First-principles data

According to HSE06, substitutional indium on the tungsten site (InW) in 2H-WS2 (P63/mmc) (μi = μi(pure element) for every species) (remark: a hybrid suits this metal reservoir poorly; not checked against measurements) has a defect formation energy at mid-gap of 5.05 eV, an equilibrium charge state for a mid-gap Fermi level of -1 e, a formation energy (charge 0, Fermi level at VBM) of 5.46 eV, a formation energy (charge -1, Fermi level at VBM) of 5.85 eV and a formation energy (charge -2, Fermi level at VBM) of 6.97 eV.
At the r2SCAN+rVV10 with HSE06 band edges level, carbon in an interstitial position (C_{i}) in alpha-As2Te3 (μi = μi(pure element) for every species) (remark: a lower state may be missing; not checked against measurements) shows a defect formation energy at mid-gap of 3.48 eV and an equilibrium charge state for a mid-gap Fermi level of 1 e.
At the r2SCAN with HSE06 band edges level, interstitial C in BN (F-43m) (with the pure elements as reservoirs) (remark: a lower state may be missing; not checked against measurements) shows a defect formation energy at mid-gap of 10.88 eV and an equilibrium charge state for a mid-gap Fermi level of 0.00 e.
At the HSE06 level, interstitial Si in 2H-MoS2 (P63/mmc) (with the pure elements as reservoirs) (remark: a lower state may be missing; not checked against measurements) shows a defect formation energy at mid-gap of 3.38 eV, an equilibrium charge state for a mid-gap Fermi level of 2 e, a formation energy (charge +2, Fermi level at VBM) of 1.93 eV, a formation energy (charge +1, Fermi level at VBM) of 2.75 eV and a formation energy (charge -2, Fermi level at VBM) of 5.85 eV.
According to HSE06, substitutional antimony on the tellurium site (SbTe) in ZnTe (μi = μi(pure element) for every species) (remark: not checked against measurements) has a defect formation energy at mid-gap of 1.20 eV, an equilibrium charge state for a mid-gap Fermi level of -1 e and a formation energy (charge -1, Fermi level at VBM) of 2.36 eV.
At the HSE06 level, substitutional arsenic on the tellurium site (AsTe) in alpha-GeTe (μi = μi(pure element) for every species) (remark: not checked against measurements) shows a defect formation energy at mid-gap of 0.21 eV, an equilibrium charge state for a mid-gap Fermi level of -1 e and a formation energy (charge -1, Fermi level at VBM) of 0.58 eV.
According to r2SCAN+rVV10 with HSE06 band edges, chlorine in an interstitial position (Cl_{i}) in wurtzite CdS (P63mc) (μi = μi(pure element) for every species) (remark: a lower state may be missing; not checked against measurements) has a defect formation energy at mid-gap of 0.68 eV and an equilibrium charge state for a mid-gap Fermi level of -1 e.
At the rev-vdW-DF2 with HSE06 band edges level, tungsten in an interstitial position (W_{i}) in zinc-blende AlP (μi = μi(pure element) for every species) (remark: a lower state may be missing; not checked against measurements) shows a defect formation energy at mid-gap of 3.94 eV and an equilibrium charge state for a mid-gap Fermi level of 1 e.
According to HSE06, tantalum in an interstitial position (Ta_{i}) in InN (μi = μi(pure element) for every species) (remark: an unsure finite-size correction; a lower state may be missing; the guest may have taken a host atom's site; a hybrid suits this metal reservoir poorly; not checked against measurements) has a defect formation energy at mid-gap of -1.17 eV, an equilibrium charge state for a mid-gap Fermi level of 5 e and a formation energy (charge +5, Fermi level at VBM) of -2.86 eV.
According to rev-vdW-DF2 with HSE06 band edges, substitutional gallium on the molybdenum site (GaMo) in 2H-MoSe2 (P63/mmc) (μi = μi(pure element) for every species) (remark: not checked against measurements) has a defect formation energy at mid-gap of 3.69 eV and an equilibrium charge state for a mid-gap Fermi level of -1 e.
According to rev-vdW-DF2 with HSE06 band edges, tantalum in an interstitial position (Ta_{i}) in β-MoSi2 (μi = μi(pure element) for every species) (remark: an unsure finite-size correction; a lower state may be missing; the guest may have taken a host atom's site; not checked against measurements) has a defect formation energy at mid-gap of 8.37 eV and an equilibrium charge state for a mid-gap Fermi level of -1 e.
At the r2SCAN with HSE06 band edges level, hydrogen in an interstitial position (H_{i}) in beta-Si3N4 (μi = μi(pure element) for every species) (remark: a lower state may be missing; not checked against measurements) shows a defect formation energy at mid-gap of 1.48 eV and an equilibrium charge state for a mid-gap Fermi level of 1 e.
According to r2SCAN with HSE06 band edges, interstitial K in anatase TiO2 (I41/amd) (with the pure elements as reservoirs) (remark: a lower state may be missing; not checked against measurements) has a defect formation energy at mid-gap of 1.25 eV and an equilibrium charge state for a mid-gap Fermi level of 1 e.
At the HSE06 level, B on O's site in HfZrO4 (Cmmm) (on the 4j site with 2 Hf + 1 Zr neighbours at a mean 2.10 Å, with the pure elements as reservoirs) (remark: an unsure finite-size correction; not checked against measurements) shows a defect formation energy at mid-gap of 3.87 eV, an equilibrium charge state for a mid-gap Fermi level of 5 e and a formation energy (charge +5, Fermi level at VBM) of -9.43 eV.
At the r2SCAN with HSE06 band edges level, substitutional indium on the zirconium site (InZr) in polar orthorhombic ZrO2 (μi = μi(pure element) for every species) (remark: not checked against measurements) shows a defect formation energy at mid-gap of 6.09 eV and an equilibrium charge state for a mid-gap Fermi level of -1 e.
At the HSE06 level, substitutional scandium on the indium site (ScIn) in InAs (μi = μi(pure element) for every species) (remark: a hybrid suits this metal reservoir poorly; not checked against measurements) shows a defect formation energy at mid-gap of -1.24 eV, an equilibrium charge state for a mid-gap Fermi level of 0.00 e and a formation energy (charge 0, Fermi level at VBM) of -1.24 eV.
At the rev-vdW-DF2 with HSE06 band edges level, substitutional yttrium on the titanium site (YTi) in cubic SrTiO3 (Pm-3m) (μi = μi(pure element) for every species) (remark: not checked against measurements) shows a defect formation energy at mid-gap of 1.89 eV and an equilibrium charge state for a mid-gap Fermi level of -1 e.
At the rev-vdW-DF2 with HSE06 band edges level, H on O's site in rhombohedral BaTiO3 (R3m) (with the pure elements as reservoirs) (remark: not checked against measurements) shows a defect formation energy at mid-gap of 3.03 eV and an equilibrium charge state for a mid-gap Fermi level of 1 e.
At the HSE06 level, substitutional titanium on the carbon site (TiC) in 3C-SiC (μi = μi(pure element) for every species) (remark: a hybrid suits this metal reservoir poorly; not checked against measurements) shows a defect formation energy at mid-gap of 5.73 eV, an equilibrium charge state for a mid-gap Fermi level of 2 e, a formation energy (charge +3, Fermi level at VBM) of 3.41 eV and a formation energy (charge +2, Fermi level at VBM) of 3.50 eV.
At the rev-vdW-DF2 with HSE06 band edges level, substitutional germanium on the yttrium site (GeY) in YAl3N4 (Cm) (ordered alloy, chemical potentials referenced to the elemental phases) (remark: not checked against measurements) shows a defect formation energy at mid-gap of 0.86 eV and an equilibrium charge state for a mid-gap Fermi level of 1 e.
According to rev-vdW-DF2 with HSE06 band edges, substitutional sodium on the lithium site (NaLi) in trigonal LiNbO3 (μi = μi(pure element) for every species) (remark: not checked against measurements) has a defect formation energy at mid-gap of 0.88 eV and an equilibrium charge state for a mid-gap Fermi level of 0.00 e.
According to r2SCAN with HSE06 band edges, zinc in an interstitial position (Zn_{i}) in FeSi-type RuSi (P213) (μi = μi(pure element) for every species) (remark: an unsure finite-size correction; a lower state may be missing; not checked against measurements) has a defect formation energy at mid-gap of 4.41 eV and an equilibrium charge state for a mid-gap Fermi level of 2 e.
According to r2SCAN+rVV10 with HSE06 band edges, platinum in an interstitial position (Pt_{i}) in 2H-WSe2 (P63/mmc) (μi = μi(pure element) for every species) (remark: a lower state may be missing; not checked against measurements) has a defect formation energy at mid-gap of 2.26 eV and an equilibrium charge state for a mid-gap Fermi level of 0.00 e.
According to HSE06, interstitial Si in rutile GeO2 (P42/mnm) (with the pure elements as reservoirs) (remark: a lower state may be missing; not checked against measurements) has a defect formation energy at mid-gap of -1.42 eV, an equilibrium charge state for a mid-gap Fermi level of 4 e, a formation energy (charge +4, Fermi level at VBM) of -9.04 eV and a formation energy (charge +2, Fermi level at VBM) of -3.34 eV.